Calculations on a regular Si-Si bond with added 2 H near the interface of SiO2 on relaxed Si0.25Ge0.75(001) (0.7 Å into the Si0.25Ge0.75 from interface 2) with TASK (remark: one site in one model; shallow levels aren't counted) yield a stable charge across the gap of Si0.25Ge0.75 of 0.00 e.